Q: What does r2SCAN+rVV10 give for monoclinic AgSnTe3 in C2/m, #12?
A: The solar absorptance of an opaque sample is 54 %, the luminous transmittance of a 10 nm thick film is 37 %, the bandwidth of hyperbolic dispersion is 0.00 eV and the interband ε2 averaged over 800–2500 nm is 22.

Task: estimate the r2SCAN meta-GGA result for cubic NaEuB12 in Fm-3m, #225.
Answer: solar absorptance of an opaque sample 69 %, luminous transmittance of a 10 nm thick film 77 % and interband ε2 averaged over 800–2500 nm 15

Task: estimate the r2SCAN meta-GGA result for monoclinic Ba5Ge4 in C2/m, #12.
Answer: solar absorptance of an opaque sample 57 %, luminous transmittance of a 10 nm thick film 33 %, bandwidth of hyperbolic dispersion 0.00 eV and interband ε2 averaged over 800–2500 nm 12

Task: estimate the r2SCAN meta-GGA result for orthorhombic LaY4P5 in Immm, #71.
Answer: solar absorptance of an opaque sample 64 %, luminous transmittance of a 10 nm thick film 43 %, bandwidth of hyperbolic dispersion 0.00 eV and interband ε2 averaged over 800–2500 nm 7.4

Q: What does r2SCAN meta-GGA give for monoclinic Nd2AuP2O in C2/m, #12?
A: The solar absorptance of an opaque sample is 63 %, the luminous transmittance of a 10 nm thick film is 39 %, the bandwidth of hyperbolic dispersion is 0.00 eV and the interband ε2 averaged over 800–2500 nm is 5.8.

Task: estimate the r2SCAN+rVV10 result for tetragonal EuYb2SbBr3 in P4/mmm, #123.
Answer: solar absorptance of an opaque sample 80 %, luminous transmittance of a 10 nm thick film 70 %, bandwidth of hyperbolic dispersion 0.00 eV and interband ε2 averaged over 800–2500 nm 4.5

Task: estimate the r2SCAN meta-GGA result for hexagonal LaVSi3 in P63/mmc, #194.
Answer: solar absorptance of an opaque sample 47 %, luminous transmittance of a 10 nm thick film 16 %, bandwidth of hyperbolic dispersion 0.00 eV and interband ε2 averaged over 800–2500 nm 21

Task: estimate the r2SCAN meta-GGA result for SrAu4Te in F-43m.
Answer: solar absorptance of an opaque sample 49 %, luminous transmittance of a 10 nm thick film 19 % and interband ε2 averaged over 800–2500 nm 16

Q: What does r2SCAN+U give for orthorhombic MnIn2SbO8 in Cmmm, #65?
A: The solar absorptance of an opaque sample is 83 %, the luminous transmittance of a 10 nm thick film is 80 %, the bandwidth of hyperbolic dispersion is 0.00 eV and the interband ε2 averaged over 800–2500 nm is 2.8.

Q: What does r2SCAN+rVV10 give for LaY2As3 in Immm?
A: The solar absorptance of an opaque sample is 63 %, the luminous transmittance of a 10 nm thick film is 43 %, the bandwidth of hyperbolic dispersion is 0.00 eV and the interband ε2 averaged over 800–2500 nm is 7.9.

Q: What does r2SCAN meta-GGA give for orthorhombic LiBa2AlGe2 in Ibam, #72?
A: The solar absorptance of an opaque sample is 57 %, the luminous transmittance of a 10 nm thick film is 25 %, the bandwidth of hyperbolic dispersion is 0.00 eV and the interband ε2 averaged over 800–2500 nm is 7.0.

Task: estimate the r2SCAN+rVV10 result for orthorhombic BaAg2SnTe4 in I222, #23.
Answer: solar absorptance of an opaque sample 68 %, luminous transmittance of a 10 nm thick film 43 %, bandwidth of hyperbolic dispersion 0.00 eV and interband ε2 averaged over 800–2500 nm 1.1

Task: estimate the r2SCAN+rVV10 result for trigonal Sn3SeS2 in P-3m1, #164.
Answer: solar absorptance of an opaque sample 45 %, luminous transmittance of a 10 nm thick film 12 %, bandwidth of hyperbolic dispersion 0.00 eV and interband ε2 averaged over 800–2500 nm 19

Task: estimate the r2SCAN+rVV10 result for cubic uranium antimonide in Pm-3m, #221.
Answer: solar absorptance of an opaque sample 49 %, luminous transmittance of a 10 nm thick film 23 % and interband ε2 averaged over 800–2500 nm 26

Q: What does r2SCAN+U give for tetragonal tungsten dioxide in P42/mnm, #136?
A: The solar absorptance of an opaque sample is 75 %, the luminous transmittance of a 10 nm thick film is 68 %, the bandwidth of hyperbolic dispersion is 0.00 eV and the interband ε2 averaged over 800–2500 nm is 7.4.

Q: What does r2SCAN+rVV10 give for orthorhombic Ba2ZnBiAs in Cmc21, #36?
A: The solar absorptance of an opaque sample is 62 %, the luminous transmittance of a 10 nm thick film is 30 %, the bandwidth of hyperbolic dispersion is 0.00 eV and the interband ε2 averaged over 800–2500 nm is 3.5.

Task: estimate the r2SCAN meta-GGA result for SrAuScS3 in P21/m.
Answer: solar absorptance of an opaque sample 72 %, luminous transmittance of a 10 nm thick film 69 %, bandwidth of hyperbolic dispersion 0.10 eV and interband ε2 averaged over 800–2500 nm 6.7

Q: What does r2SCAN+rVV10 give for tetragonal La5Bi4As in I4/mmm, #139?
A: The solar absorptance of an opaque sample is 61 %, the luminous transmittance of a 10 nm thick film is 38 %, the bandwidth of hyperbolic dispersion is 0.00 eV and the interband ε2 averaged over 800–2500 nm is 11.

Q: What does r2SCAN meta-GGA give for rhombohedral Sr2Pd6GaP in R-3m, #166?
A: The solar absorptance of an opaque sample is 46 %, the luminous transmittance of a 10 nm thick film is 30 %, the bandwidth of hyperbolic dispersion is 0.00 eV and the interband ε2 averaged over 800–2500 nm is 38.

Task: estimate the r2SCAN meta-GGA result for monoclinic NaRuO2 in C2/m, #12.
Answer: solar absorptance of an opaque sample 74 %, luminous transmittance of a 10 nm thick film 92 %, bandwidth of hyperbolic dispersion 0.23 eV and interband ε2 averaged over 800–2500 nm 8.9

Q: What does r2SCAN meta-GGA give for perovskite LiEuH3?
A: The solar absorptance of an opaque sample is 82 %, the luminous transmittance of a 10 nm thick film is 74 % and the interband ε2 averaged over 800–2500 nm is 4.4.

Task: estimate the r2SCAN meta-GGA result for tetragonal Ca2YSnN in P4/mmm, #123.
Answer: solar absorptance of an opaque sample 63 %, luminous transmittance of a 10 nm thick film 39 %, bandwidth of hyperbolic dispersion 0.00 eV and interband ε2 averaged over 800–2500 nm 9.3

Task: estimate the r2SCAN meta-GGA result for cubic La4Pb3 in I-43d, #220.
Answer: solar absorptance of an opaque sample 52 %, luminous transmittance of a 10 nm thick film 29 % and interband ε2 averaged over 800–2500 nm 26

Q: What does r2SCAN meta-GGA give for rhombohedral Ba2Pd6GaP in R-3m, #166?
A: The solar absorptance of an opaque sample is 48 %, the luminous transmittance of a 10 nm thick film is 28 %, the bandwidth of hyperbolic dispersion is 0.00 eV and the interband ε2 averaged over 800–2500 nm is 30.

Task: estimate the r2SCAN meta-GGA result for CaP3 in C2/m.
Answer: solar absorptance of an opaque sample 66 %, luminous transmittance of a 10 nm thick film 45 %, bandwidth of hyperbolic dispersion 0.00 eV and interband ε2 averaged over 800–2500 nm 1.4

Task: estimate the r2SCAN meta-GGA result for PaIrPd2 in P4/mmm.
Answer: solar absorptance of an opaque sample 48 %, luminous transmittance of a 10 nm thick film 17 %, bandwidth of hyperbolic dispersion 0.00 eV and interband ε2 averaged over 800–2500 nm 21

Task: estimate the r2SCAN meta-GGA result for orthorhombic ZrPdGa2 in Pnma, #62.
Answer: solar absorptance of an opaque sample 44 %, luminous transmittance of a 10 nm thick film 17 %, bandwidth of hyperbolic dispersion 0.00 eV and interband ε2 averaged over 800–2500 nm 34

Task: estimate the r2SCAN+rVV10 result for orthorhombic LaYbSe3 in Cmcm, #63.
Answer: solar absorptance of an opaque sample 77 %, luminous transmittance of a 10 nm thick film 74 %, bandwidth of hyperbolic dispersion 0.00 eV and interband ε2 averaged over 800–2500 nm 5.5

Task: estimate the r2SCAN+rVV10 result for trigonal EuMn2Sb2 in P-3m1, #164.
Answer: solar absorptance of an opaque sample 63 %, luminous transmittance of a 10 nm thick film 37 %, bandwidth of hyperbolic dispersion 0.00 eV and interband ε2 averaged over 800–2500 nm 5.1

Q: What does r2SCAN meta-GGA give for RuIr2Te6 in C2/m?
A: The solar absorptance of an opaque sample is 52 %, the luminous transmittance of a 10 nm thick film is 19 %, the bandwidth of hyperbolic dispersion is 0.00 eV and the interband ε2 averaged over 800–2500 nm is 12.

Q: What does r2SCAN meta-GGA give for monoclinic AgCuO2 in C2/m, #12?
A: The solar absorptance of an opaque sample is 62 %, the luminous transmittance of a 10 nm thick film is 48 %, the bandwidth of hyperbolic dispersion is 0.00 eV and the interband ε2 averaged over 800–2500 nm is 13.

Task: estimate the r2SCAN+rVV10 result for orthorhombic CsGaSnTe3 in Cmcm, #63.
Answer: solar absorptance of an opaque sample 68 %, luminous transmittance of a 10 nm thick film 49 %, bandwidth of hyperbolic dispersion 0.00 eV and interband ε2 averaged over 800–2500 nm 3.4